DFT results

Crystal & Space group & Functional & Remark & Energy of formation [eV per atom] \\
\hline
MnFe2Co & P3m1 & PET-OMat-S (machine-learned potential) & - & 0.04 \\
ScNbAlGaSb2 & Cm & DFT-PBE & doubtful: it includes the strain energy of another functional's geometry & -0.29 \\
Sc2Nb2AuAg & Cm & DFT-r2SCAN & - & -0.12 \\
MnFeGe2 & P2_1 & SevenNet-l3i5 (machine-learned potential) & - & -0.16 \\